CaRuRhAs2 (I-4m2), (100) surface, 8.2 Å film
functional: DFT-r2SCAN
work function: 4.32 eV

Nb2GaC (niobium gallium carbide) (R-3m, rhombohedral), (11-20) surface, 7.8 Å thick layer
functional: r²SCAN+D3(BJ)-ATM
work function: 3.52 eV